- Ta5Nb3N8 in Amm2: PET-OMat-S (machine-learned potential) bulk modulus 341 GPa